{"formula": "orthorhombic Ag8CuNi", "sg": "#65", "case": "+1.5% (001) biaxial strain", "xc": "EAM (force field)", "lowest optical-branch frequency at the BZ center (negative for an imaginary mode) [1/cm]": 60.15}
{"formula": "Pb2GeSSe5", "sg": "P3m1", "xc": "r²SCAN+rVV10", "lowest optical-branch frequency at the BZ center (negative for an imaginary mode) [1/cm]": -64.02}